transition-state theory on ωB97M-V//r2SCAN+rVV10 predicts that the reaction O-[C3H9Si]* + TaCl5 → O-TaCl4* + [C3H9Si]Cl at a full inhibitor layer of (dimethylamino)trimethylsilane (bound by SiMe3(NMe2) + H* → SiC3H9* + C2H7N; 0.7 per nm²) on methylated a-SiO2 (SiOCH model) with 2.8 Si-CH3 and 1.4 OH per nm² (1.45 nm² cell, gas at 10 Pa) (remark: not checked against measurements; one patch of a glass that a learned potential made; the slab may have a lower form; with estimated vibrations) has a base-10 logarithm of the per-site net rate in s⁻¹ at 250 °C, assuming no competing reactions of -10.6, a base-10 logarithm of the per-site net rate in s⁻¹ at 400 °C, assuming no competing reactions of -8.4 and a base-10 logarithm of the per-site net rate in s⁻¹ at 550 °C, assuming no competing reactions of -7.0. transition-state theory on r2SCAN+rVV10 gives the reaction C7H5O2* + H* → PhCOOH at a full inhibitor layer of benzoic acid (bound by PhCOOH + NH2* → C7H5O2* + NH3; 4.3 per nm²) on amorphous Si3N4 with 4.3 NH2 and 4.3 NH per 100 Å² of surface (1.16 nm² cell) (remark: this method missed its lab check on layers' densities and losses; its edge-sharing tetrahedra may be unusually reactive; one patch of a glass that a learned potential made; other bonds change too; the loss may only thin the layer; the saddle may be that of another motion; the slab has a lower form) a base-10 logarithm of the per-site net rate in s⁻¹ at 150 °C, assuming no competing reactions of -22.4, a base-10 logarithm of the per-site net rate in s⁻¹ at 250 °C, assuming no competing reactions of -14.4, a base-10 logarithm of the per-site net rate in s⁻¹ at 350 °C, assuming no competing reactions of -9.1 and a base-10 logarithm of the per-site net rate in s⁻¹ at 450 °C, assuming no competing reactions of -5.2. transition-state theory on optB88-vdW//r2SCAN+rVV10 gives the reaction Ru(tmm)(CO)3 → Ru(tmm)(CO)2* + CO* (Ru(tmm)(CO)3 = tricarbonyl(trimethylenemethane)ruthenium) at a full inhibitor layer of butylphosphonic acid (bound by BuPO3H2 → PC4H10O3* + ½ H2; 5.7 per nm²) on clean Ru(0001) (1.57 nm² cell, gas at 10 Pa) (remark: not checked against measurements; a structure isn't fully relaxed; a surface atom is drawn up, over an unknown barrier; from a constrained structure, not a true saddle; other bonds change too; the final products' energy is unknown; the reference layer relaxed to a lower form; with estimated vibrations) a base-10 logarithm of the per-site net rate in s⁻¹ at 150 °C, assuming no competing reactions of -60.2, a base-10 logarithm of the per-site net rate in s⁻¹ at 250 °C, assuming no competing reactions of -49.0 and a base-10 logarithm of the per-site net rate in s⁻¹ at 350 °C, assuming no competing reactions of -41.3. transition-state theory on rev-vdW-DF2//r2SCAN+rVV10 predicts that the reaction EtI → C2H5* + I* (EtI = iodoethane) on bare W(110) (1.13 nm² cell, gas at 10 Pa) (remark: this method missed its lab check on sticking probabilities; with estimated vibrations) has a base-10 logarithm of the per-site net rate in s⁻¹ at 150 °C, assuming no competing reactions of 4.3, a base-10 logarithm of the per-site net rate in s⁻¹ at 250 °C, assuming no competing reactions of 4.3, a base-10 logarithm of the per-site net rate in s⁻¹ at 350 °C, assuming no competing reactions of 4.2 and a base-10 logarithm of the per-site net rate in s⁻¹ at 450 °C, assuming no competing reactions of 4.2.